[r2SCAN] InGaZnO4 in a low-density amorphous state at 4.75 g/cm³, O atom (of a hydroxyl; neighbours Ga at 1.85 Å (which has 4 O), Zn at 1.93 Å (4 O); H at 1.014 Å; 1.01 Å from the defect) at interstitial H (charge -1; as a hydroxyl; nearest metals Ga at 2.3 Å, Zn at 2.5 Å, Ga at 2.7 Å, Ga at 2.8 Å and Zn at 3.0 Å) (remark: such values missed their lab check; a learned potential made the glass; it may ionize in a larger cell; metals trap two of the electrons, and in HSE06 such forms are almost never as stable as charge +1; includes a lasting rearrangement of the glass): ¹⁷O NMR quadrupolar coupling parameter C_Q = 5.94 MHz, EFG asymmetry parameter η = 0.32